Simulation summary

According to r2SCAN+rVV10, the reaction MoOCl4 → MoOCl3* + Cl* at a full inhibitor layer of ethanol (bound by EtOH → C2H5O* + ½ H2; 6.7 per nm²) on pristine TiN(100) (simulation cell cross-section 1.78 nm²) has an atoms-in-molecules (AIM) charge of the reacting Ti atom at the transition state of 1.94 e, an atoms-in-molecules (AIM) charge of the reacting Mo atom at the transition state of 2.13 e and an atoms-in-molecules (AIM) charge of the reacting Cl atom at the transition state of -0.72 e.